First-principles data

Q: What does r2SCAN+rVV10 give for BiSbTeSe2 (space group R3m, No. 160)?
A: The D_calc is 6.83 g/cc, the energy relative to competing phases is -3 meV atom⁻¹ and the cohesive energy is 2.97 eV/atom.

Task: estimate the r²SCAN result for RaSr2O3 (space group P-3m1).
Answer: D_calc 6.50 g/cc, energy relative to competing phases 44 meV atom⁻¹ and cohesive energy 5.03 eV/atom

Q: What does r²SCAN give for ScNiC2 (space group P4/nmm, No. 129)?
A: The D_calc is 5.22 g/cc, the energy relative to competing phases is 18 meV atom⁻¹, the cohesive energy is 6.34 eV/atom and the DOS(EF) is 0.42 per eV per atom.

Q: What does r²SCAN give for Gd3YO6 (space group Ia-3, No. 206)?
A: The D_calc is 7.02 g/cc, the energy relative to competing phases is 0 meV atom⁻¹ and the cohesive energy is 7.08 eV/atom.

Task: estimate the r²SCAN result for Cu2HgSiTeS3 (space group Cm, No. 8).
Answer: D_calc 5.66 g/cc, energy relative to competing phases 91 meV atom⁻¹ and cohesive energy 3.38 eV/atom

Q: What does GGA-PBEsol give for HfZrC2 (space group P4/mmm, No. 123)?
A: The D_calc is 9.78 g/cc, the energy relative to competing phases is 4 meV atom⁻¹ and the DOS(EF) is 0.14 per eV per atom.

Q: What does r²SCAN give for Sr15CuGe16O48 (space group I4mm, No. 107)?
A: The D_calc is 6.23 g/cc, the energy relative to competing phases is 107 meV atom⁻¹ and the cohesive energy is 5.21 eV/atom.

Task: estimate the r2SCAN+U result for NaSr9Fe5Mo5O30 (space group C2, No. 5).
Answer: D_calc 5.56 g/cc and energy relative to competing phases 20 meV atom⁻¹